First-principles data

r²SCAN run on Ba3In2Si2 in Immm, #71 finished: bulk modulus K = 36 GPa
r²SCAN run on V4CrAl3 in Pmmm finished: occupation n_3d per V atom = 4.0, occupied V 3d band center relative to the Fermi level = -1.40 eV, occupation n_3d per Cr atom = 5.1, occupied Cr 3d band center relative to the Fermi level = -1.63 eV, occupation n_3p per Al atom = 2.5, occupied Al 3p band center relative to the Fermi level = -3.18 eV
r2SCAN shifted to the HSE06 gap + SOC run on SrPo(BO3)2 in R-3, #148 finished: ordinary index n_o at 589 nm (E ⊥ c) = 2.08, c-axis refractive index at 589 nm = 1.94
r²SCAN run on La2ScCrS6 in P21/c, #14 finished: highest spin moment in any atom-centred sphere = 2.70 Bohr magnetons, average spin splitting in the highest 1 eV of occupied states = 0.030 eV, avg. spin splitting (CBM to CBM + 1 eV) = 0.063 eV, total energy of the lowest non-AM ordering minus that of the lowest AM ordering = 0.2 meV per magnetic atom
r²SCAN run on TaW in P-1, #2 finished: Drude plasma frequency = 5.57 eV, rms Fermi velocity ⟨v_F²⟩^(1/2) = 5.08 ×10⁵ m/s, product of resistivity and mean free path = 9.09 ×10⁻¹⁶ Ω m², minimum plasma frequency = 5.21 eV, largest principal plasma frequency = 6.03 eV, electrical resistivity times electron mean free path (ρ·λ) for transport along the best axis = 7.99 ×10⁻¹⁶ Ω m²
r²SCAN run on Pt2AuZn5 in I4/mmm, #139 finished: reflectivity for light of wavelength 450 nm = 47 %, reflectivity for light of wavelength 550 nm = 76 %, reflectivity for light of wavelength 633 nm = 81 %, reflectivity for light of wavelength 650 nm = 82 %
r2SCAN+rVV10 run on NaPb2ICl4 in C2/m finished: distance to the convex hull = 34 meV/atom, cohesive energy E_c = 3.22 eV/atom, density = 5.32 g cm⁻³, formation enthalpy with spin-orbit coupling = -1.389 eV/atom
r²SCAN run on BaIn2Si2 in Cmcm finished: first-neighbor distance r(Si–Si) = 2.35 angstrom, shortest In–Si distance = 2.68 angstrom, shortest Ba–Si distance = 3.46 angstrom
r²SCAN run on Y3ScIr4 in P4/mmm finished: ρλ along the worst axis = 21.1 ×10⁻¹⁶ Ω m²
r²SCAN run on Cr3C2 in Cmcm, #63 finished: mean Bader atomic volume of chromium = 8.8 Å^3, mean Bader atomic volume of carbon = 9.7 Å^3
r²SCAN run on HfNbAu in P4/nmm finished: reflectivity for light of wavelength 450 nm = 51 %, reflectivity for light of wavelength 550 nm = 49 %, reflectivity for light of wavelength 633 nm = 48 %, reflectivity for light of wavelength 650 nm = 48 %
r2SCAN shifted to the HSE06 gap run on RbNdBeF6 in P21/m, #11 finished: long-wavelength index of refraction = 1.46, ion-clamped dielectric constant = 2.13, n at 589 nm = 1.47, Δn (long-wavelength limit) = 0.012, birefringence at a wavelength of 589 nm = 0.012, Abbe no. = 110